Calculated properties

CH2CHCH2-precovered Rh(111) (3.0 CH2CHCH2 per nm²) with adsorbed NH3, slab cell with a surface area of 1.01 nm²; rev-vdW-DF2; nearest-neighbour N_ads–Rh_surf distance: 2.14 Å; N-H bond length of the adsorbed species: 1.02 Å